Hf₂ScPdCu₂Zn₃ (Amm2)
functional: SevenNet-0 (machine-learned potential)
formation energy from the elements: -0.4 eV per atom

In₃Al₂NP₄ (Cm)
functional: r²SCAN+rVV10
formation energy from the elements: -0.5 eV per atom

Y6MnAs2 (P-62m)
functional: HSE
remark: doubtful: it includes the strain energy of another functional's geometry
formation energy from the elements: -0.8 eV per atom

Cd₂HgO₃ (Cc)
functional: PBEsol+D3
remark: doubtful: it includes the strain energy of another functional's geometry
formation energy from the elements: -1.1 eV per atom

Nb₂VRu₆Zn₃ (Immm)
functional: r²SCAN+SOC
formation energy from the elements: -0.3 eV per atom

Sr₃In₄Ge₂ (C2/m)
functional: BEEF-vdW
remark: doubtful: it includes the strain energy of another functional's geometry
formation energy from the elements: -0.4 eV per atom

Cs2Rb2KNaAs2 (P3m1)
functional: LAK
remark: doubtful: it includes the strain energy of another functional's geometry
formation energy from the elements: -0.4 eV per atom

BaSrBi2Cu2S6 (Amm2)
functional: WC
remark: doubtful: it includes the strain energy of another functional's geometry
formation energy from the elements: -1.0 eV per atom

Sr₄Mg₄GaSiSn₂ (Pm)
functional: HSE
formation energy from the elements: -0.5 eV per atom

LaYO₃ (P6/mmm)
functional: GGA-PBEsol
formation energy from the elements: -3.3 eV per atom

Nb₂W₃MoC₆ (Pmm2)
functional: GGA-PBEsol
formation energy from the elements: -0.2 eV per atom

TaW₄S₈Se₂ (Cm)
functional: SevenNet-0 (machine-learned potential)
remark: doubtful: it includes the strain energy of another functional's geometry
formation energy from the elements: -0.8 eV per atom

SiC₂N₄ (Pn-3m)
functional: TPSS
formation energy from the elements: -0.3 eV per atom

Ag2Zn4AlGaSe8 (Amm2)
functional: GGA-PBEsol
formation energy from the elements: -0.6 eV per atom

MgZr₂Rh (P4mm)
functional: HSE
remark: doubtful: it includes the strain energy of another functional's geometry
formation energy from the elements: -0.5 eV per atom

TaW2Co12 (I4/m)
functional: GGA-PBEsol
formation energy from the elements: 0.0 eV per atom

Rb₂CdZn₂O₄ (C2/m)
functional: r²SCAN
formation energy from the elements: -1.4 eV per atom

Mg2TiCuZn2CdSi2 (Amm2)
functional: r²SCAN
formation energy from the elements: -0.1 eV per atom

In₂Al₆AsPSb₆ (Cm)
functional: SCAN+rVV10
remark: doubtful: it includes the strain energy of another functional's geometry
formation energy from the elements: -0.2 eV per atom

Ca₄RhAg₃ (R-3m)
functional: r²SCAN
formation energy from the elements: -0.3 eV per atom

Mg2Pd5Ag2Au3 (C2/m)
functional: r²SCAN
formation energy from the elements: -0.4 eV per atom

YNiAlGa (Cmc2₁)
functional: r²SCAN
formation energy from the elements: -0.7 eV per atom

Sc₂Si₃Ge₃ (C2/m)
functional: HSE
formation energy from the elements: -0.4 eV per atom

AgTaSeS₂ (Cmcm)
functional: MS-PBEl
remark: doubtful: it includes the strain energy of another functional's geometry
formation energy from the elements: -0.5 eV per atom

Ti₂Si (P6₃/mmc)
functional: LDA
remark: doubtful: it includes the strain energy of another functional's geometry
formation energy from the elements: -0.7 eV per atom

Ra₂ScSbO₆ (Fm-3m)
functional: HSE
formation energy from the elements: -2.7 eV per atom

Ni₈InSn₂ (Immm)
functional: r²SCAN
formation energy from the elements: 0.0 eV per atom

Zn₂SiF₈ (C2/m)
functional: GGA-PBEsol
formation energy from the elements: -2.6 eV per atom

La4Ti3O12 (R-3)
functional: GGA-PBEsol
formation energy from the elements: -3.5 eV per atom

La₆InPbGe (P-6)
functional: WC
remark: doubtful: it includes the strain energy of another functional's geometry
formation energy from the elements: -0.5 eV per atom

LaYAg₂ (Fm-3m)
functional: r²SCAN
formation energy from the elements: -0.3 eV per atom

Pt₅Al (P4/mmm)
functional: r²SCAN+rVV10+SOC
remark: doubtful: it includes the strain energy of another functional's geometry
formation energy from the elements: -0.4 eV per atom